Calculated properties

Crystal & Space group & Case & Functional & Remark & Result \\
\hline
C-type (bixbyite) In2O3(111) without adsorbates & - & O atom (bonded to O and In of the surface) of adsorbed atomic O, areal coverage of 0.56 per square nanometer & r2SCAN+rVV10 & a bond of the surface opens & O–O bond length to the surface 1.48 angstrom; O(adsorbate)-In(surface) bond distance 2.06 angstrom; perpendicular height above the outermost heavy atom of the adsorbate-free substrate 0.8 angstrom \\
rearranged form of α-cristobalite SiO2(101) with NH2, after adsorbing 1.2 HCl per nm² & - & reaction HCl(g) → HCl(surface, split or whole), 1.63 nm² cell & HSE06//r2SCAN+rVV10 & not checked against measurements; the surface is metastable, as it has a lower form & average ΔE of reaction over the coverage range from zero to the present coverage -0.72 eV; incremental reaction energy, averaged from 0.6 per nm² up to this coverage -0.89 eV \\
amorphous Ga-Zn oxide (Ga:Zn = 1:2) & - & Zn atom (neighbours O at 1.89, 1.90 and 1.99 Å; nearest metal Ga at 3.02 Å; 4.55 Å from the defect) at an O vacancy with one H 2.1 Å away (charge 0; as H on metal; the missing O was bonded to 1 Ga and 3 Zn; the metals nearest to the vacant site are Ga at 1.7 Å, Zn at 2.1 Å, Zn at 2.4 Å, Zn at 2.4 Å and Zn at 3.3 Å) & LAK on r2SCAN geometries & not checked against measurements; a learned potential made the glass; it may ionize in a larger cell; the isotropic part lacks core polarization; this form is never the stable one in HSE06 & a_iso(⁶⁷Zn) 28.5 MHz; principal ⁶⁷Zn hyperfine coupling constant of smallest magnitude 27.8 MHz; ⁶⁷Zn hyperfine principal value (intermediate in magnitude) 28.2 MHz; ⁶⁷Zn hyperfine tensor eigenvalue of greatest magnitude 29.4 MHz \\
amorphous In-Zn oxide (In:Zn = 1:2) & - & O atom (bonded to 2 In and 2 Zn; to 1 In and 3 Zn without the defect; 3.72 Å from the defect) at interstitial H (charge +1; as a hydroxyl; nearest metals Zn at 2.3 Å, In at 2.7 Å, Zn at 2.8 Å, In at 2.9 Å and Zn at 3.0 Å) & HSE06 on r2SCAN geometries & such values missed their lab check; a learned potential made the glass; includes a lasting rearrangement of the glass & C_Q (e²qQ/h) of ¹⁷O 4.18 MHz \\
reaction Al(CH3CH(CH2)CH3)2* + Ni(tmeda)Cl2* → Al(CH3CH(CH2)CH3)2Cl* + Ni(tmeda)Cl* on Al-terminated Ni2Al3(10-11) & - & tmeda: tetramethylethylenediamine & r2SCAN+rVV10//rev-vdW-DF2 & the same calculation in rev-vdW-DF2 missed its lab check; only an estimate, as no saddle converged & reaction barrier referenced to the separately adsorbed reactants 1.10 eV \\
NF3 adsorbed on bare Ni(111) & - & coverage 1.20 per nm², intact & r2SCAN+rVV10 & at best metastable, as a reacted form is lower in r2SCAN+rVV10 & d_min(N_ads-Ni_surf) 1.96 angstrom; largest change in d(F–N) from the free to the adsorbed molecule 0.015 angstrom \\
amorphous In-Ga-Zn oxide (In:Ga:Zn = 10:1:1) & - & Zn atom (bonded to 4 O and 1 H; to 4 O without the defect; 2.16 Å from the defect) at interstitial H (charge -1; as H on metal; nearest metals In at 1.8 Å, Zn at 2.2 Å, In at 2.8 Å, In at 3.2 Å and In at 3.2 Å) & LAK on r2SCAN geometries & such values missed their lab check; a learned potential made the glass; usually not the lowest form at this charge; includes a lasting rearrangement of the glass & ⁶⁷Zn NMR quadrupolar coupling parameter C_Q -17.9 MHz \\
zinc-blende AlAs & F-43m & vacancy of As, net spin 1 μB at charge +2 and 0 μB at charge +1 & DD-r2SCAN & one charge is never the lowest (negative U); such barriers missed their lab check, and real ones can be far lower & Eb,p (classical, CC diagram, q = +1 before capture) 0.04 eV; Marcus-theory energy barrier to hole capture, initial charge +1 0.03 eV \\
Hf(CH3O)(CH3)* dissociation into Hf(CH3O)* and CH3* on the Hf/N-terminated HfN(100) surface & - & - & RPBE//rev-vdW-DF2 & this method puts whole depositions too far uphill & ΔE_rxn (species adsorbed separately) 0.78 eV \\
α-In2Se3-type monolayer of AlInSe3 (Se-Al-Se-In-Se from the bottom) & - & relaxed from a polar starting structure with the fourfold-coordinated metal at the bottom and the sixfold-coordinated one on top & PBEsol & not checked against measurements; another form is lower than the polar one & cell parameter a 3.905 angstrom; thickness d (outermost atomic plane to outermost atomic plane) 6.46 angstrom; z of the middle anion minus the mean metal z 0.294 angstrom; P_2D (out of plane, positive upward) -12.42 pC/m; V(top vacuum) − V(bottom vacuum) -1.403 V \\
InN (indium mononitride) & - & Re on the In site & HSE06 + a hydrogenic model with r2SCAN's band mass & an unsure finite-size correction; spin-orbit coupling matters here, and is left out; less sure for a partly filled d or f shell; this method missed its lab check & trap level Et − Ev (+4/+3) 0.59 eV; trap depth Ec − Et (+4/+3) 0.09 eV; trap level Et − Ev (+3/+2) 0.63 eV; trap depth Ec − Et (+3/+2) 0.05 eV; trap level Et − Ev (+2/+1) 0.66 eV; trap depth Ec − Et (+2/+1) 0.02 eV \\
gas-phase ligand exchange between W(CH3)6 and BH3 to form WH(CH3)5 and BH2CH3 & - & - & CCSD(T)//ωB97X-D3(BJ) & not checked against measurements & ΔH of reaction at 298 K -52.5 kJ/mol \\
silicon vacancy (V_Si) near the interface of SiO2 with (001)-oriented Si0.75Ge0.25 coherently strained to silicon & - & d_int = 3.5 Å (in Si0.75Ge0.25, from interface #1) & HSE06 & one site in one model; a metastable level; the defect moves or rebonds away from this site; a nearby site is lower; a lower state of another sort isn't counted; this method missed its lab check & (+2/+1) charge transition level above the VBM of Si0.75Ge0.25 0.00 eV \\
conversion of aqueous [Zr(H3SiO4)(OH)(H2O)6]²⁺ to [Zr(H3SiO4)(OH)2(H2O)3]⁺ and H⁺ accompanied by loss of 2 H2O molecules & - & ligand, in any protonation state: silicate & r2SCAN-D4/SMD//B3LYP-D4 with no outer waters and a literature proton hydration energy & the same calculation in ωB97M-V/SMD missed its lab check; the method's mean absolute error on like measurements is 4.0 log units & −log₁₀ Ka (T = 25 °C) -5.0 \\
Si(100)-(2×1):Br with one Br per dimer atom & - & etch step (*Si)2(*SiBr)SiBr + NH3(g) → (*Si)2(*SiBr)Si(NH2) + HBr(g) (NH3 replacing Br), lateral cell size: 1.18 nm² & RPBE//r2SCAN+rVV10 & not checked against measurements & adsorption energy E_ads before reaction (negative = exothermic) 0.06 eV; overall reaction energy (isolated reactants to isolated products) 0.34 eV; ΔE (separated reactants → adsorbed products) 0.45 eV; desorption energy E_des of the volatile product -0.11 eV \\
monoclinic gallium sesquioxide & - & pair made of Be on the Ga site and Cl on the O site, charge +1, spin 1/2, on the Ga site with 4 O at a mean 1.84 Å and the O site with 3 Ga at a mean 1.91 Å, about C1 symmetry, nucleus: Ga with 4 O at 1.82 to 1.94 Å, 1.94 Å from the atom with the most spin & DD-PBE0 on HSE06 geometries & the isotropic part lacks core polarization & isotropic hf interaction constant a of ⁶⁹Ga -57.8 MHz; ⁶⁹Ga anisotropic hyperfine parameter b (A∥ = a + 2b) 1.02 MHz \\
reaction Ru(chd)(CO)3* → Ru(cyclo[CH2CHCHCHCHCH])(CO)3* + H* on Al-terminated RuAl(100) precovered with 14.9 Al per nm² & - & 1.61 nm² cell, chd: 1,3-cyclohexadiene & rev-vdW-DF2 & this method missed its lab check on clean surfaces' barriers; the surface itself rearranges; the layer is metastable & activation energy from the adsorbed reactant 1.66 eV \\
gas-phase protolysis TaH3Cp2 + PH3 → TaH2(PH2)Cp2 + H2 & - & - & PBE0-D3(BJ)//ωB97X-D3(BJ) & the same calculation in ωB97M-V missed its lab check on activation energies & Δ‡H at 298 K (singlet PES, referenced to separated reactants) 153.9 kJ/mol \\
Si migration toward the surface in the Al-terminated γ-TiAl(110) slab & - & indices of the four-atom cell, 1.5 Si atoms/nm², from its most stable site 2.15 to 5 Å deep to that up to 2.15 Å deep & rev-vdW-DF2 & not checked against measurements; a whole plane shifted sideways, so it may depend on the slab's size; metastable, as a structure with a displaced host atom lies over 1 eV lower; the saddle leads to a state with a displaced host atom; not the effective barrier, as the route passes a lower minimum that would trap the atom & energy of the saddle point relative to the starting site, without zero-point energy 0.09 eV \\
gaseous HfF2(OH)2 & - & name: difluorodihydroxohafnium & binary-encounter-Bethe (BEB) theory on G0W0 levels//ωB97X-D3(BJ) & not checked against measurements & Maxwell-averaged electron ionisation rate coefficient ⟨σv⟩ at Te = 2 eV 7.6e-17 m³/s; Maxwell-averaged electron ionisation rate coefficient ⟨σv⟩ at Te = 3 eV 9.4e-16 m³/s; Maxwell-averaged electron ionisation rate coefficient ⟨σv⟩ at Te = 5 eV 8.3e-15 m³/s; Maxwell-averaged electron ionisation rate coefficient ⟨σv⟩ at Te = 10 eV 5.3e-14 m³/s \\
NbN (niobium(III) nitride) & Fm-3m & [110] compression with full transverse and shear relaxation & r2SCAN & in r2SCAN the structure is unstable, or nearly so, even before it's strained & tensile modulus at low strain 223 GPa \\
aqueous conversion of [Ru(NO3)2(H2O)4] (octahedral, singlet, ligand bound by 2 O) to [Ru(NO3)2(H2O)3] (octahedral, singlet, ligand bound by 3 O) & - & balanced by liquid water; ligand, in any protonation state: nitrate & r2SCAN-D4/SMD//B3LYP-D4 with no outer waters & not checked against measurements & standard-state Gibbs free energy change (25 °C) 12.3 kJ/mol \\
GaN (gallium mononitride) & - & pair made of As on the N site and Zn on the Ga site, charge-state-specific ground-state geometry & r2SCAN & not checked against measurements & acceptor ionization energy (0/-1) 1.10 eV; pressure coefficient of the energy separation from the VBM up to the (0/-1) level 6 meV/GPa; ∂(E_CBM − ε(0/-1))/∂P 29 meV/GPa \\
TS of the protolysis Ga(CH3)3(g) + HBr(g) → Ga(CH3)2Br(g) + CH4(g) & - & singlet pathway & ωB97X-D3(BJ) & - & H···C separation in the nascent bond 1.62 angstrom; H–C Mayer bond order (forming bond) 0.24 \\
the intermediate in the aqueous cleavage of the Si-C bond of SiF3-C2H5 (a cluster model of a low-k film, as made or after a plasma) by HF & - & 3 further explicit waters, etchant at 1 mol/L, associative path; at this point: adduct & ωB97M-V/SMD//B3LYP-D4 & - & Wiberg index of the scissile Si–C bond to the leaving group 0.77; charge of the central Si in Knizia's intrinsic atomic orbital scheme 1.95 e; IAO charge on the leaving C -0.74 e \\
amorphous Ga-Zn oxide (Ga:Zn = 5:1) & - & Ga atom (bonded to 5 O; 3.01 Å from the defect) at an O vacancy holding two H (charge 0; as two H on metals; the missing O was bonded to 3 Ga; nearest metals Ga at 1.9 Å, Ga at 2.1 Å, Ga at 2.6 Å, Ga at 3.0 Å and Ga at 3.4 Å) & r2SCAN & not checked against measurements; a learned potential made the glass; with the core hole its sign may differ & initial-state Ga 1s core-level binding energy shift relative to the Ga average in the defect-free film -0.04 eV; initial-state Ga 1s core-level binding energy shift relative to the same atom in the defect-free structure -0.07 eV \\
GaAlAs2 (P-4m2) with a substitutional Be concentration of 6.8×10²⁰/cm³ (6.25% of Al lattice sites) & - & chemically ordered alloy, periodic neutral impurities, r2SCAN lattice of the undoped host, spin-orbit coupling neglected & r2SCAN & the same calculation in HSE06 missed its lab check & optical bandgap increase with EF lowered rigidly in the undoped host bands to give the same hole count 0.266 eV; optical m* (undoped host, RBA, same hole density p) 0.484 m_0; unscreened plasma energy Ep for an equal density of holes in the frozen band structure of the undoped crystal 1.40 eV \\
clean MgO(100) surface with an adsorbed Sb_6 cluster & - & before reaction with the surface & HSE06+D3(BJ)//r2SCAN+rVV10 & the same calculation in r2SCAN+rVV10 missed its lab check; the flat form isn't level & heaped or upright form energy, taken relative to the flat-lying form -1.77 eV \\
hexagonal germanium(IV) oxide & - & pair made of Al on the Ge site and N on the O site, charge-state-specific ground-state geometry & HSE06 & the supercell may bias an open shell's anisotropy; not checked against measurements & ΔEf (q = 0) at a hydrostatic volume change ΔV/V0 = -1.5% 35 meV; ΔEf (q = 0) at a hydrostatic volume change ΔV/V0 = +1.5% -37 meV; formation enthalpy change of the defect in charge state 0 with -2% equibiaxial strain in the (001) plane 75 meV; formation enthalpy change of the defect in charge state 0 with +2% equibiaxial strain in the (001) plane -86 meV; change in defect formation energy at -1% strain under uniaxial stress along [100] for charge state 0, most favorable orientation -9 meV; change in defect formation energy at +1% strain under uniaxial stress along [100] for charge state 0, most favorable orientation -33 meV \\
ordered Hf0.5Zr0.5O2 & Pc & pair made of La on the Hf site and the O vacancy, spin-1/2 center of approximate C1 symmetry in the 0 charge state, on the O site bonded to 2 Hf and 1 Zr (mean bond length 2.11 Å), polar o-phase, Hf and Zr ordered on alternate (001) planes & HSE06 & - & total spin population on the Hf atoms 0.15 electrons; total spin population on the La atoms 0.19 electrons; total spin population on the O atoms 0.32 electrons; total spin population on the Zr atoms 0.34 electrons \\
GaMe3 adsorbed on InP(100)-(2×2), ending in P dimers with one H each & - & 0.72 intact molecules per nm² & HSE06-D3//r2SCAN+rVV10 & not checked against measurements; at best metastable, as a reacted form is lower in r2SCAN+rVV10 & adsorption energy E_ads (negative = exothermic) -1.10 eV \\
amorphous oxide with a metal composition of In:Ga:Zn = 1:3:2 & - & Zn atom (bonded to 4 O; 3.41 Å from the defect) at interstitial H (charge -1; as H on metal; nearest metals In at 1.9 Å, Ga at 1.9 Å, Zn at 2.0 Å, Ga at 3.1 Å and Ga at 3.3 Å) & LAK on r2SCAN geometries & such values missed their lab check; a learned potential made the glass; usually not the lowest form at this charge & ⁶⁷Zn NMR quadrupolar coupling parameter C_Q 25.6 MHz \\